First-principles data

TASK predicts that an O vacancy with 2 N in place of 2 O beside it near the interface of amorphous Al2O3 on amorphous InGaZnO4 (5.1 Å into the amorphous Al2O3 from interface 1) (remark: one site in one model; one charge is only metastable; the glass itself may hold the carrier; includes a wider rearrangement of the stack; the same calculation in HSE06 missed its lab check) has a thermodynamic transition level ε(+4/+3) relative to the valence band maximum of amorphous InGaZnO₄ of -0.26 eV.
HSE06 gives oxygen vacancy near the a-SiO₂/a-InGaZnO₄ interface (1.5 Å deep in the a-SiO₂ layer measured from interface 2, bonded to 2 Si) (remark: one site in one model; one charge is only metastable; includes a wider rearrangement of the stack; not converged with the cell's size; this method missed its lab check) a thermodynamic transition level ε(+2/+1) relative to the valence band maximum of amorphous InGaZnO₄ of 4.86 eV, a conduction band minimum of amorphous InGaZnO₄ minus the (+2/+1) charge transition level of -2.24 eV, a thermodynamic transition level ε(+2/+1) relative to the valence band maximum of amorphous SiO₂ of 5.92 eV and a conduction band minimum of amorphous SiO₂ minus the (+2/+1) charge transition level of 1.55 eV.
TASK gives oxygen vacancy near the a-HfO₂/a-InGaZnO₄ interface (layer: amorphous InGaZnO₄, distance from interface 1: 6.4 Å, bonded atoms: 1 Ga + 2 In + 1 Zn) (remark: one site in one model; a metastable level in HSE06; the same calculation in HSE06 missed its lab check) a thermodynamic transition level ε(+1/0) relative to the valence band maximum of amorphous InGaZnO₄ of 1.15 eV.